| Compound | Symmetry | System | Functional | Remark | Result |
|---|---|---|---|---|---|
| Na5LiO6 (sodium lithium oxide) | R32 | - | DFT-PBEsol | - | heat of formation -1.05 eV/atom |
| ZnCd5S2Te4 | P3m1 | - | DFT-r2SCAN | - | lowest q = 0 optical phonon frequency ν_opt (minus sign if imaginary) 19.29 cm^-1; mean phonon thermal conductivity κ_ph at a temperature of 300 K 3.279 W/m-K; lattice thermal conductivity perpendicular to the c axis at 300 K 3.681 W/m-K; direction-averaged lattice contribution to the thermal conductivity at 300 K with every element isotopically pure 3.324 W/m-K |
| Ba2FeSbO6 | Fm-3m | - | DFT-PBEsol | not the ground state; without LO-TO splitting | highest-frequency Γ mode without LO–TO splitting 675 cm^-1 |
| Rh6As3P | Fmm2 | - | vdW-DF-cx | - | calculated energy gap 0.00 eV |
| AgScSe2 (silver scandium selenide) | I-42d | - | DFT-PBEsol | - | bulk modulus K 55 GPa |
| AuGeBi | P3m1 | - | DFT-HSE06 | - | volume per atom 23.7 A^3/atom |
| SmNi2P2 (samarium nickel phosphide) | Fmmm | (001)-plane biaxial strain: +1% | DFT-PBEsol | - | electronic DOS in a window of about ±0.4 eV centered on the Fermi energy 1.740 states/eV per atom; highest spin magnetic moment among all atomic sites 5.429 Bohr magnetons; energy relative to the unstrained structure 2.136 meV/atom; mean in-plane stress (negative in compression) 2.320 GPa |
| MgIn2Se2S2 | P1 | - | DFT-r2SCAN | - | density ρ 4.150 g/cm3; average nearest-neighbor distance 2.502 Å; lattice parameter along the a axis 5.745 Å; lattice constant b 5.797 Å; cell parameter along the c axis 6.981 Å; avg. distance from Se to its 3 NNs 2.593 Å |
| InCu | Pmma | - | DFT-HSE06 | - | volume per atom 17.6 A^3/atom |
| V3Si5Ge | C2 | - | DFT-PBEsol | - | heat of formation -0.52 eV/atom |
| InGaAlBAsN3 | P1 | - | DFT-PBEsol | - | nearest-neighbor distance averaged over N atoms 1.613 Å |
| AuSnSb2 (gold tin antimonide) | Cmmm | at 2 GPa | rev-vdW-DF2 | - | Fermi-surface average of v_F 9.168 10⁵ m/s |
| HfZr2ScGa4Sb4 | Imm2 | - | PET-OMAD-S (machine-learned potential) | - | volume per atom 21.0 A^3/atom |
| ScAl2N3 (scandium aluminum nitride) | I-4m2 | - | PET-OMAD-S (machine-learned potential) | - | bulk modulus K 175 GPa |
| LuSbI6 | C2 | +2% (001) biaxial strain, out-of-plane dimension fixed | HSE06+D3(BJ) | without LO-TO splitting | highest-frequency Γ mode without LO–TO splitting 162 cm^-1 |
| HfTiZr2S2Se6 | P1 | - | r²SCAN+D3(BJ) | - | direction-averaged hole mass m_h (harmonic mean) 0.284 mₑ; isotropic shear modulus μ (Hill approximation) 25.09 GPa; aggregate Young's modulus Y (VRH) 61.07 GPa; ω_max(Γ) of the simulation cell 314.9 cm^-1; mixing energy relative to HfZrSSe3 and TiZrSSe3 in the Cm structure 3.844 meV/atom; polycrystalline Poisson's ratio ν (Hill average) 0.217 |
| ScAl3N4 (scandium aluminum nitride) | Amm2 | - | DFT-r2SCAN | without LO-TO splitting | highest-frequency Γ mode without LO–TO splitting 742 cm^-1 |
| CdPbF6 (cadmium lead fluoride) | R-3 | - | PET-MAD-S 1.6 (machine-learned potential) | - | lowest q = 0 optical phonon frequency ν_opt (minus sign if imaginary) 91.48 cm^-1 |
| MgLa2 | Cmcm | +0.5% biaxial strain in the (001) plane | DFT-PBEsol | - | lowest q = 0 optical phonon frequency ν_opt (minus sign if imaginary) 23.93 cm^-1 |
| ZrTi3N4O2 | Cm | - | DFT (LDA) | doubtful: it includes the strain energy of another functional's geometry | mixing energy relative to Ti2N2O and Zr2N2O in the C2/m structure -8.705 meV/atom |
| Zr2ZnIn | Cmmm | - | DFT-HSE06 | doubtful: it includes the strain energy of another functional's geometry | heat of formation -0.31 eV/atom |
| HfRh6Ga intermetallic | P4/mmm | - | DFT-PBEsol | - | lowest q = 0 optical phonon frequency ν_opt (minus sign if imaginary) 106.2 cm^-1; 300 K lattice-scattering resistivity in the basal plane 23.80 μΩ cm; 300 K lattice-scattering resistivity along c 21.98 μΩ cm; electron-phonon coupling constant λ 0.320; electronic mean free path at T = 300 K 5.095 nm |
| Au3Zn2 intermetallic | Immm | using the Au3Cu2 cell parameters | MVS | - | electronic DOS in a window of about ±0.2 eV centered on the Fermi energy 0.232 states/eV per atom |
| LiBSe2 | I-42d | - | DFT (LDA) | - | volume per atom 17.3 A^3/atom |